Compound; Symmetry; System; Method; Remark; Result
cubic B6O12SZn4; I-43m; -; r2SCAN; -; cV(298 K) 0.592 J g⁻¹ K⁻¹
Y2RuAl4Ge2; I4/mmm; -; r2SCAN; -; "superconducting energy gap 0.058 meV; London penetration length 68 nm; coherence length in the superconducting state 1200 nm; electronic heat capacity coefficient renormalised by electron-phonon coupling 11 mJ/(K² mol of formula units); density of states at the Fermi level for both spins 0.36 per eV per atom; ħΩ_p 3.4 eV"
orthorhombic CHKN2 (monopotassium cyanamide); P212121; -; r2SCAN and r2SCAN+rVV10; signs depend on the cell's orientation; "electronic term of the EO tensor element r41 -0.13 pm/V; electronic term of the EO tensor element r63 -0.13 pm/V; electronic term of the EO tensor element r52 -0.13 pm/V"
hexagonal Hf6RhSb2; P-62m; -; r2SCAN; -; "ħΩ_p 3.5 eV; root-mean-square Fermi velocity 0.45 ×10⁶ m/s; density of states at the Fermi level for both spins 0.50 per eV per atom; electron-phonon interaction constant λel-ph 0.38; electron–phonon transport coupling constant λtr 0.47; phonon energy at which the cumulative transport electron-phonon coupling reaches half its total 11 meV"
Sr3IrO6; R-3; -; r2SCAN; -; E_form -2.27 eV per atom
tetragonal Ca4In2N; I41/amd; -; r2SCAN; -; electrical resistivity at 300 K 41.0 μΩ cm
monoclinic F2FeO2Sb; C2/c; at 300 K; r2SCAN+U; -; "lattice thermal conductivity κL 6.2 W m-1 K-1; lattice contribution to thermal conductivity in the isotopically pure limit 6.3 W m-1 K-1; κ_lat (grain size 100 nm) 4.3 W m-1 K-1; lattice thermal diffusivity 2.4 mm²/s; volumetric specific heat at constant volume 2.55 MJ/(m³ K); specific-heat-weighted anharmonic phonon linewidth in percent of frequency 2.1"
monoclinic distrontium silicate; -; -; r2SCAN; -; "frequency-pressure slope of the highest phonon mode 5.8 cm-1/GPa; Grüneisen parameter γi of the highest-wavenumber mode 0.55; lowest mode Grüneisen parameter γi, excluding modes below 50 cm-1 0.2; K0 91 GPa"